r2SCAN-D4//ωB97X-D3(BJ) run on the gas-phase dissociation BMe2(NC4H8) → BMe(NC4H8) + CH3, ligand: pyrrolidino (remark: not checked against measurements) finished: BDE(0 K) = 4.04 eV